Simulation summary

crystal, symmetry, system, method, remark, result
"SiO2(101) (α-cristobalite, 4.9 single silanols/nm²)", -, "band of the Si-O stretch of OH bonded to Si (mixed with the wag of SiH2 bonded to N and O; the lower in wavenumber of 2 such; 2 modes per cell) at the reacting site after the step O-SiMe3* + SiH2(NEt2)2 → O-SiH2(NEt2)* + SiMe3(NEt2) (earlier: SiMe3(NMe2) binds at O-H and loses NMe2 as HNMe2), 1.6 nm² cell", r²SCAN+rVV10, not checked against measurements; the product may have lower forms, out-of-plane IR intensity per cell 62 km/mol
elementary step CH3NH2* + * → CH3* + NH2* on Si-terminated Mo5Si3(110), -, -, optB88-vdW//rev-vdW-DF2, not checked against measurements, reaction energy for separately adsorbed reactants and products -1.08 eV
wurtzite Al0.75Sc0.25N with 2.08% Mg and 2.08% Hf on the cation sublattice, -, "stress-free, one quasi-random Al34Sc12HfMgN48 cell, uniform polarization reversal through the layered hexagonal structure", HSE06 on r²SCAN+rVV10 geometries, -, computed E_gap (at the transition state) 3.17 eV
bare Ni(111), -, "C atom (in CO; bonded to O, and to 3 Ni of the surface) of the adsorbed product of the step CoCp(CO)2 → Co(C5H5)(CO)* + CO*, coverage 1.20 per nm²", PBEsol ΔSCF on r²SCAN+rVV10 geometries, not checked against measurements; the product may have lower forms, C 1s binding energy shift vs. C bound to O and Co in gaseous CpCo(CO)2 (adsorbate-free surface's work function added) -2.10 eV
"a 2-atom Ti cluster on bare Si(100), with buckled dimers (p(2×2))", -, "lowest form found, unreacted with the surface", r²SCAN+rVV10, this method missed its lab check; may include a change of the surface itself; an atom lies within the surface; the intact adatom is only metastable; rests on an intact structure that is metastable against reacting with the surface; the flat form isn't level, energy gain per atom on clustering of isolated adatoms (positive if clustering is favourable) -0.41 eV; dissociation energy for loss of one atom as an isolated adatom -0.82 eV
"hydroxylated wurtzite ZnO(0001), with 5.6 bridging OH per nm²", -, "reaction O-Sn(NMe2)3* + H2O → O-Sn(NMe2)2(OH)* + HNMe2 (co-reactant's ligand exchange; following O-H* + Sn(NMe2)4 → O-Sn(NMe2)3* + HNMe2; the grafted Sn is bonded to one O and one OH of the surface), 1.08 nm² cell", RPBE//r²SCAN+rVV10, not checked against measurements; the polar slab has an unscreened field, "adsorption energy before reaction (negative if bound) -0.62 eV; net reaction energy including product desorption, from separated reactants to separated products -0.82 eV; E_rxn at the most stable site found (separated products vs. separated reactants) -1.57 eV; E_rxn with the gaseous product still adsorbed, relative to the separated reactants -0.68 eV; energy needed to release the adsorbed product into the gas phase -0.13 eV"
β-Ga2O3, -, "complex formed by Ga-site Ca and a missing Ga atom (Ca_Ga–v_Ga), on the Ga site with 4 O neighbours at a mean 1.84 Å and the Ga site with 4 O neighbours at a mean 1.84 Å, net spin 3 μB at charge +3 and 4 μB at charge +2", r²SCAN, "it has rearranged away from the named sites; the same atoms are lower as another defect; the spin is unsure; one charge is never the lowest (negative U); one vibration describes it poorly; one charge would lose its carrier to a band; from an extrapolated curve; such barriers missed their lab check, and real ones can be far lower", "classical electron trapping barrier from configuration-coordinate potential energy curves, defect charge +3 before capture 0.00 eV; Marcus-theory energy barrier to electron capture, initial charge +3 0.00 eV"
an O vacancy near the interface of SiO2 on Si(001) (model 3), -, "0.9 Å into the Si from interface 1, total charge 0, reaction: Si-Si + H2O → Si-OH + H-Si", HSE, one path at one site in one model; the bonds that change differ from those named; not checked against measurements, apparent activation energy relative to the separated neutral site and gas-phase H2O 0.44 eV; ΔEFS vs. neutral site + H2O(g) -0.96 eV
2H-MoS2, P63/mmc, "vacancy of S, net spin 0 μB at charge 0 and 1 μB at charge -1", r²SCAN, may be a broken-symmetry spin state; such values missed their lab check, luminescence band width at 0 K for capture of an electron by the defect with charge 0 0.10 eV; 0 K emission peak width (FWHM) for capture of a VBM hole by the -1 charge state 0.09 eV
3-atom Mg cluster on the bare m-HfO2(-111) surface, -, unreacted with the surface, r²SCAN+rVV10, this method missed its lab check, "total energy difference, heaped or upright configuration minus flat-lying configuration 0.69 eV"
Cu2O, Pn-3m, "Cl on O's site next to Cl on O's site, in its lowest form at each charge", DD-r²SCAN, the supercell may bias an open shell's anisotropy; not checked against measurements, "min. slope of formation energy vs. (001) biaxial tensile strain across orientational variants of the defect, q = +1, EF = VBM -24 meV/%; max. slope of formation energy vs. (001) biaxial tensile strain across orientational variants of the defect, q = +1, EF = VBM -21 meV/%; strain derivative of the defect formation energy for uniaxial stress along [110] (tensile strain positive), charge state +1, EF at the VBM, minimum over defect orientations -61 meV/%; max ∂E_form/∂ε for [110] uniaxial stress, tension positive, maximum taken over orientations, charge state q = +1, εF = VBM 47 meV/%"
bare GaN(10-10), -, "band of the antisymmetric C-H stretch of CH3 bonded to N (the 2nd highest in wavenumber of 3 such; 12 modes per cell) at the reacting site after the step Hf(NMe2)4 → Hf(NMe2)3* + NMe2*, 1.0 nm² cell", GGA-PBEsol, the product may have lower forms, mean bond length ⟨r⟩ of the stretching bonds 1.109 Å
"individual Ca atom on free-standing graphene with a pore-6 defect (six atoms of one ring removed), its 6 edge atoms each decorated with a single F", -, -, r²SCAN+rVV10, this method missed its lab check, "ETS − E_free atom for penetration through the sheet -2.26 eV; energy relative to bulk Ca at the transition state for passing through -0.02 eV; energy difference between the penetration transition state and an adatom on the pristine sheet, positive if the transition state is higher -1.07 eV"
ferroelectric LiNbO3, R3c, Nb-site Rh (Rh_Nb), G0W0 from r²SCAN + r²SCAN relaxation energies, less sure for a partly filled d or f shell; a lower state may be missing; the host's gap is unsure; not converged with the cell's size; not checked against measurements, (2-/3-) defect level above the top of the valence band 4.76 eV
a-InGaO (In:Ga = 1:1), -, "O atom (bonded to 3 Ga at 1.88 to 1.97 Å), defect-free, quenched sample 8", r²SCAN with semicore states, such values missed their lab check; a learned potential made the glass, NQCC C_Q for ¹⁷O 5.30 MHz
"dissociation of adsorbed N(CH3)2 into adsorbed CH3NCH2 and H on the O-covered, Al-terminated Al3Ta(110) surface (8.6 O nm⁻²)", -, 1.4 nm² cell, rev-vdW-DF2, the layer has a lower arrangement that the search missed; the surface itself rearranges; counts from the reactant's rearranged layer; the search may have missed a lower arrangement of the layer, "C–H distance in the transition state, breaking bond 1.93 Å; imaginary frequency of the transition state (magnitude, rigid slab) 379 cm^-1; net Bader charge of the adsorbate at the transition state -0.91 e; zero-point energy correction to the forward activation energy -0.17 eV"